First-principles data

With optB88-vdW//r²SCAN+rVV10, we obtain for (cyclopentadienyl)tris(dimethylamido)zirconium adsorbed on a full inhibitor layer of aniline (bound by aniline → C6H6N* + ½ H2; 2.0 per nm²), less one molecule per cell, on pristine W(110) (1.48 nm² cell) (remark: not checked against measurements) an adsorption energy of the intact molecule, negative when bound of -1.35 eV.

Calculations on tetrakis(dimethylamido)zirconium adsorbed on a full inhibitor layer of acetic acid (bound by AcOH + OH* → C2H3O2* + H2O; 3.4 per nm²), less one molecule per cell, on a-SiO2 with a surface OH coverage of 4.1 per nm² (1.45 nm² cell) with r²SCAN+rVV10 (remark: not checked against measurements; one patch of a glass that a learned potential made; the slab has a lower form) yield an adsorption energy of the intact molecule, negative when bound of -1.01 eV.

With r²SCAN+rVV10, we obtain for aniline adsorbed on β-Si3N4(0001) with 6.0 Cl and 6.0 NH per nm² (1.50 nm² cell) (remark: not checked against measurements) an adsorption energy of the intact molecule, negative when bound of -0.41 eV.

With HSE06-D3(BJ)//r²SCAN+rVV10, we obtain for bis(ethylcyclopentadienyl)ruthenium adsorbed on a full inhibitor layer of trimethoxy(propyl)silane (bound by Si(nPr)(OMe)3 + H* → SiC5H13O2* + CH4O; 1.6 per nm²), less one molecule per cell, on a-Ta2O5 with a surface OH coverage of 4.7 per nm² (1.27 nm² cell) (remark: not checked against measurements; one patch of a glass that a learned potential made; the slab has a lower form) an adsorption energy of the intact molecule, negative when bound of -1.28 eV.

With HSE06-D3(BJ)//r²SCAN+rVV10, we obtain for trimethylaluminium adsorbed on a full inhibitor layer of acetic acid (bound by AcOH + OH* → C2H3O2* + H2O; 5.4 per nm²), less one molecule per cell, on a-Al2O3 with a surface OH coverage of 7.2 per nm² (1.11 nm² cell) (remark: not checked against measurements; one patch of a glass that a learned potential made; the reference layer relaxed to a lower form; the slab has a lower form) an adsorption energy of the intact molecule, negative when bound of -1.47 eV.

With r²SCAN+rVV10, we obtain for H2 adsorbed on a full inhibitor layer of ethanol (bound by EtOH + OH* → C2H5O* + H2O; 5.9 per nm²) on a-HfO2 with a surface OH coverage of 6.7 per nm² (1.19 nm² cell) (remark: this method missed its lab check on layers' densities and losses; one patch of a glass that a learned potential made; the reference surface relaxed to a lower form) an adsorption energy of the intact molecule, negative when bound of -0.14 eV.

Calculations on HfCl4 adsorbed on Si(100)-(2×1) with H-Si-Si-H surface dimers (one H per dimer atom) (1.18 nm² cell) with HSE06-D3(BJ)//r²SCAN+rVV10 (remark: not checked against measurements) yield an adsorption energy of the intact molecule, negative when bound of -0.69 eV.

With rev-vdW-DF2//r²SCAN+rVV10, we obtain for bis(ethylcyclopentadienyl)ruthenium adsorbed on a full inhibitor layer of benzenethiol (bound by PhSH → C6H5* + S* + ½ H2; 1.9 per nm²) on pristine Ru(0001) (1.57 nm² cell) (remark: not checked against measurements) an adsorption energy of the intact molecule, negative when bound of -0.77 eV.